Calculated properties

We ran WC on RuCoNi2Si8 [P2/m] (at 2.5 GPa) and found that its D(E) averaged from about 0.4 eV below to about 0.4 eV above EF is 0.276 states/eV per atom.